Calculated properties

crystal  case  method  remark  result
diamond cubic silicon  (Al_Si + O_i) complex, charge state +1, C_2v symmetry  r²SCAN  -  bond length O-Al (at the defect, 64-site cell, one k-point) 1.792 Å; net spin moment 0 μB
hydroxylated alpha-phase Al2O3 (0001) with 15.3 × 10¹⁴ bridging OH groups per cm²  surface O atom (bonded to Al, and to Si of the adsorbate; accepting an H bond from O; 0.3 Å above the adsorbate-free surface's top heavy atom) beside the adsorbed product of the step O-H* + SiCl4 → O-SiCl3* + HCl, surface coverage 0.73 nm⁻²  r2SCAN+rVV10  the product may have lower forms  bond length O-Al 1.89 Å; bond length O-Si (to the adsorbate) 1.58 Å; hydrogen-bond length from H to its acceptor (accepted from O) 2.30 Å
clean RuAl(110)  O atom (bonded to Al and 2 Ru of the surface) of adsorbed atomic O, surface coverage 1.00 nm⁻²  r2SCAN+rVV10  -  bond length O-Al (to the surface) 1.79 Å; bond length O-Ru (to the surface) 2.01 Å; height above the adsorbate-free surface's top heavy atom 1.1 Å